Simulation summary

At the PBEsol on r2SCAN geometries level, the point defect Mn_{i} in niobium monocarbide (NbC) (Fm-3m, #225) shows a magnetic moment on the Mn atom of 0 μ_B. According to RPBE on r2SCAN geometries, Mn migration by the interstitial mechanism in ZrC (Fm-3m) has a magnetic moment of Mn at the transition state of 0.44 μ_B. According to DFT (r2SCAN), migration of the Mn interstitial in AlTa2C (P6_3/mmc, #194) has a μ(Mn) in the lowest-energy state of 2.55 μ_B, a relaxation volume Ω_rel of the lowest-energy state of 10.7 Å^3, a shortest Mn-Al distance in the lowest-energy state of 2.28 Å and a shortest Mn-Ta distance in the lowest-energy state of 2.62 Å. At the RPBE on r2SCAN geometries level, migration of the Mn interstitial in dimolybdenum carbide (Mo2C) (Pbcn, #60) (setting with a shortest and b longest) shows a magnetic moment of Mn at the transition state of 0.82 μ_B. At the r2SCAN (VASP) level, Mn_Ga at the (111) CTB in gallium(III) phosphide (GaP) (F-43m, #216) (rotational twin, charge state -1) shows a μ(Mn) at the nearest site to the fault plane of 4.14 μ_B and a m_Mn away from the fault (bulk-like site) of 4.14 μ_B. According to optB86b-vdW on r2SCAN geometries, interstitial Mn in MoP (P-6m2) has a magnetic moment on the Mn atom of 0.73 μ_B. At the RPBE on r2SCAN geometries level, the point defect Mn_{Ti} in titanium silicocarbide (Ti3SiC2) (P6_3/mmc, #194) (energetically preferred site among the inequivalent ones) shows a magnetic moment on the Mn atom of 2.19 μ_B. At the DFT (r2SCAN) level, the Mn_Co-O_i pair in cobalt (Co) (Fm-3m, #225) (108 sites, d = 3.09 Å, 3 shared host neighbours, O 6-fold coordinated by Co, parallel magnetic moments) shows a magnetic moment on the Mn atom of 3.48 μ_B and a magnetic moment on the O atom of 0.18 μ_B. According to DFT (r2SCAN), an added Mn atom in RuSi (Pm-3m) (having taken the site of one Si, which it pushed off) has a magnetic moment on the Mn atom of 3.78 μ_B, a V_rel of 26.0 Å^3, a d_min(Mn-Ru) of 2.62 Å and a d_min(Mn-Si) of 2.65 Å. According to DFT (r2SCAN), the Mn-N pair (Mn on Cu's site and interstitial N) in CuAl2 (I4/mcm) (θ phase structure, 96-site supercell, 5.69 Å apart, sharing no host neighbours, N beside 4 Al) (remark: the functionals find different magnetic states) has a magnetic moment on the Mn atom of 2.80 μ_B and a magnetic moment on the N atom of 0.00 μ_B. At the DFT (r2SCAN) level, the Mn_Ir-H_i pair in iridium (Ir) (Fm-3m, #225) (supercell of 108 sites, pair distance 1.98 Å, 4 shared host neighbours, H with 5 neighbouring Ir) shows a magnetic moment on the Mn atom of 3.55 μ_B and a magnetic moment on the H atom of 0.00 μ_B.